Crystal  Symmetry  Functional  Result
Sn8Ni2AuPd  I4/mmm, #139  HSE  bulk modulus B 88 GPa
ZnCaSSe  Pmm2, #25  DFT-LDA  E_form -1.23 eV atom⁻¹